rVV10 gives I substituting for Se (site 4 of 4) in HfZrS2Se2 [P3m1] (1 in 16) (remark: doubtful) a net spin magnetization integrated over the cell of 0.273 Bohr magnetons and a maximum local spin moment of 0.035 Bohr magnetons.
BLYP gives C substituting for O (next to 3 Al) in MgAl2O4 [Cmcm] (6.25% C) a net spin magnetization integrated over the cell of 2 Bohr magnetons and a maximum local spin moment of 1.101 Bohr magnetons.
WC predicts that the Se<sub>S</sub> defect in KCrS<sub>2</sub>O<sub>8</sub> [P-3] (1 in 6) has a net spin magnetization integrated over the cell of 9 Bohr magnetons and a maximum local spin moment of 2.697 Bohr magnetons.
r2SCAN+rVV10 predicts that the S<sub>F</sub> defect (site 4 of 4) in Sr<sub>4</sub>Zn<sub>3</sub>F<sub>14</sub> [P-62m] (1 in 28) has a net spin magnetization integrated over the cell of 1 Bohr magnetons and a maximum local spin moment of 0.584 Bohr magnetons.
r²SCAN gives the Mg<sub>Li</sub> defect in LiO (dilithium peroxide) [P4<sub>2</sub>/mnm] (1 in 16) a net spin magnetization integrated over the cell of 1 Bohr magnetons and a maximum local spin moment of 0.453 Bohr magnetons.
BEEF-vdW predicts that Al substituting for C in CsCOF3 [P21/c] (12.5% Al) has a net spin magnetization integrated over the cell of 1 Bohr magnetons and a maximum local spin moment of 0.721 Bohr magnetons.
r²SCAN gives the Bi<sub>Ca</sub> defect in orthorhombic perovskite CaVO<sub>3</sub> (1 in 8) (remark: doubtful: the cells may be in different spin or electronic states, so their differences needn't come from the stated change) a net spin magnetization integrated over the cell of 9 Bohr magnetons.
PBEsol predicts that a neutral N vacancy (next to 1 Al and 5 Sc) in Sc4AlN5 [I4/m] (30-atom cell) (remark: doubtful) has a net spin magnetization integrated over the cell of 0.023 Bohr magnetons and a maximum local spin moment of 0.002 Bohr magnetons.
PBEsol gives the Sb<sub>Te</sub> defect in KAuTe [P6<sub>3</sub>/mmc] (1 in 8) (remark: doubtful) a net spin magnetization integrated over the cell of 0.326 Bohr magnetons and a maximum local spin moment of 0.025 Bohr magnetons.
r²SCAN predicts that the Cl<sub>O</sub> defect in CmO<sub>2</sub> [Fm-3m] (1 in 16) has a net spin magnetization integrated over the cell of 49 Bohr magnetons and a maximum local spin moment of 6.042 Bohr magnetons.
PBEsol gives the neutral V<sub>Cd</sub> defect in CdIn<sub>2</sub>GeO<sub>6</sub> [R3] (40-atom cell) a net spin magnetization integrated over the cell of 2 Bohr magnetons and a maximum local spin moment of 0.213 Bohr magnetons.
optB88-vdW gives Hg at the Al position (Hg(Al)) (site 1 of 2) in rhombohedral InGaAl2S6 [#146] (on 1 of 6 sublattice sites) (remark: doubtful: the moment doesn't fit the electron count, so bands are partly filled on this k-mesh) a net spin magnetization integrated over the cell of 0.750 Bohr magnetons and a maximum local spin moment of 0.057 Bohr magnetons.
N12 gives the neutral V<sub>In</sub> defect in Ba<sub>2</sub>LuInSe<sub>5</sub> [P2<sub>1</sub>] (36-atom cell) a net spin magnetization integrated over the cell of 1.001 Bohr magnetons and a maximum local spin moment of 0.299 Bohr magnetons.
LDA predicts that the Pb<sub>Na</sub> defect in CsNa<sub>2</sub>TaS<sub>4</sub> [I-42m] (1 in 8) has a net spin magnetization integrated over the cell of 1 Bohr magnetons and a maximum local spin moment of 0.155 Bohr magnetons.
r²SCAN predicts that the Mg<sub>Sb</sub> defect in Rb<sub>2</sub>SbF<sub>5</sub> (rubidium pentafluoroantimonate(III)) [Cmcm] (1 in 4) has a net spin magnetization integrated over the cell of 1 Bohr magnetons and a maximum local spin moment of 0.192 Bohr magnetons.
PBEsol gives the neutral Ga<sub>P</sub> defect (next to 4 Ga) in InGa<sub>4</sub>P<sub>4</sub>Sb [Imm2] (30-atom cell) (remark: doubtful) a net spin magnetization integrated over the cell of 0.254 Bohr magnetons and a maximum local spin moment of 0.023 Bohr magnetons.
r2SCAN+rVV10 predicts that the Y<sub>Zr</sub> defect in BaZrO<sub>3</sub> (barium zirconium oxide) [I4/mcm] (1 in 8) has a net spin magnetization integrated over the cell of 0.999 Bohr magnetons and a maximum local spin moment of 0.077 Bohr magnetons.
AM05 predicts that the Fe<sub>In</sub> defect (site 4 of 4) in In<sub>2</sub>BAs<sub>3</sub> [P3m1] (1 in 16) (remark: doubtful: the moment doesn't fit the electron count, so bands are partly filled on this k-mesh) has a net spin magnetization integrated over the cell of 3.436 Bohr magnetons and a maximum local spin moment of 2.825 Bohr magnetons.
r²SCAN predicts that the H<sub>O</sub> defect (site 1 of 3) in GeGa<sub>2</sub>O<sub>4</sub> [Ama2] (1 in 24) has a net spin magnetization integrated over the cell of 1 Bohr magnetons and a maximum local spin moment of 0.076 Bohr magnetons.
LDA gives the Si<sub>Ga</sub> defect (site 3 of 8) in Ga<sub>8</sub>Se<sub>5</sub>S<sub>3</sub> [P3m1] (12.5% Si) (remark: doubtful) a net spin magnetization integrated over the cell of 0.225 Bohr magnetons and a maximum local spin moment of 0.084 Bohr magnetons.
r2SCAN+rVV10 gives a neutral Cl vacancy in a sheet of PdCl2 (36-atom cell) a net spin magnetization integrated over the cell of 1 Bohr magnetons and a maximum local spin moment of 0.636 Bohr magnetons.
LDA gives the W<sub>Ag</sub> defect in AgAlS<sub>2</sub> (silver thioaluminate) [P3m1] (1 in 9) a net spin magnetization integrated over the cell of 2.927 Bohr magnetons and a maximum local spin moment of 1.598 Bohr magnetons.
PBEsol predicts that the Hf<sub>La</sub> defect in SrLa<sub>2</sub>O<sub>4</sub> [Fd-3m] (1 in 8) (remark: doubtful: the moment doesn't fit the electron count, so bands are partly filled on this k-mesh) has a net spin magnetization integrated over the cell of 0.778 Bohr magnetons and a maximum local spin moment of 0.034 Bohr magnetons.
PBEsol predicts that the Sb<sub>S</sub> defect (next to 2 Cd and 2 Mg) in Mg<sub>2</sub>CdZn<sub>2</sub>S<sub>5</sub> [I-4m2] (1 in 25) has a net spin magnetization integrated over the cell of 1 Bohr magnetons and a maximum local spin moment of 0.280 Bohr magnetons.
BLYP gives the neutral H<sub>i</sub> defect in CuAlF<sub>6</sub> [R-3] (32-atom cell) a net spin magnetization integrated over the cell of 7 Bohr magnetons and a maximum local spin moment of 1.012 Bohr magnetons.
rVV10 predicts that V substituting for Te (site 3 of 3) in α-As2Te3 [C2/m] (1 in 18) (remark: doubtful) has a net spin magnetization integrated over the cell of 1 Bohr magnetons.
SOGGA predicts that the Mo<sub>V</sub> defect in Rb<sub>2</sub>CuVS<sub>4</sub> [Fddd] (1 in 4) has a net spin magnetization integrated over the cell of 1.001 Bohr magnetons and a maximum local spin moment of 0.579 Bohr magnetons.
r²SCAN gives a neutral O vacancy (next to 1 Cr) in Ba2CaCr2O6 [I4/mmm] (44-atom cell) (remark: doubtful: the moment doesn't fit the electron count, so bands are partly filled on this k-mesh) a net spin magnetization integrated over the cell of 24.22 Bohr magnetons and a maximum local spin moment of 2.837 Bohr magnetons.
PBEsol predicts that the Ir<sub>Ti</sub> defect in LN-type zinc metatitanate (1 in 8) has a net spin magnetization integrated over the cell of 1 Bohr magnetons.
HISS gives the P<sub>Te</sub> defect in UAsTe [P4/nmm] (1 in 8) (remark: doubtful: the cells may be in different spin or electronic states, so their differences needn't come from the stated change) a net spin magnetization integrated over the cell of 19.08 Bohr magnetons and a maximum local spin moment of 2.610 Bohr magnetons.
r²SCAN gives the neutral V<sub>O</sub> defect (site 2 of 3) in KCrC<sub>4</sub>H<sub>4</sub>O<sub>10</sub> [C2/m] (40-atom cell) a net spin magnetization integrated over the cell of 6 Bohr magnetons and a maximum local spin moment of 2.588 Bohr magnetons.
LDA gives the Cu<sub>Zn</sub> defect in K<sub>2</sub>ZnBr<sub>4</sub> (dipotassium tetrabromozincate) [P2<sub>1</sub>/m] (25% Cu) a net spin magnetization integrated over the cell of 1 Bohr magnetons and a maximum local spin moment of 0.409 Bohr magnetons.